{"compound": "Si: the Si(001) surface with 1 C, 2 O and 3 H added, structure 29b2e8", "method": "PBEsol", "E_rel (start = 0) [eV]": 0.68}
{"compound": "ZrO2: monoclinic ZrO2 with 2 Al and 1 Cl added, and 2 Zr removed, in charge state −1, structure 5378ed", "method": "PBEsol", "E_rel (start = 0) [eV]": 0.12}
{"compound": "SiO2: α-quartz with 1 C, 1 Na and 1 O added, in charge state +1, structure 41f513", "method": "PBEsol", "E_rel (start = 0) [eV]": -0.20}
{"compound": "Al2O3: the α-Al2O3(0001) surface with 2 F, 2 O and 2 H added, structure 9fb915", "method": "r2SCAN meta-GGA", "E_rel (start = 0) [eV]": -5.89}
{"compound": "InP: the InP(110) surface with 2 O and 4 H added, and 1 P removed, structure 422d22", "method": "PBEsol", "E_rel (start = 0) [eV]": -1.89}
{"compound": "SiC: 4H-SiC with 3 O added, structure 54a8da", "method": "PBEsol", "E_rel (start = 0) [eV]": 0.92}
{"compound": "HfO2: polar orthorhombic HfO2 with 1 C and 1 Zr added, and 1 Hf and 2 O removed, in charge state +2, structure 357bd7", "method": "PBEsol", "E_rel (start = 0) [eV]": -0.40}
{"compound": "GaAs: GaAs with 3 As removed, in charge state −1, structure bb0fcb", "method": "PBEsol", "E_rel (start = 0) [eV]": -0.01}